Simulation summary

When the reaction C2F3O* → CF3* + CO* at a full inhibitor layer of CF3COOH (bound by CF3COOH → C2OF3* + O* + ½ H2; 3.4 per nm²) on clean W(110) surface (1.48 nm² supercell) is calculated with rev-vdW-DF2//r2SCAN+rVV10 (remark: r2SCAN+rVV10 missed its lab check on layers' densities and losses), the activation barrier is 1.81 eV.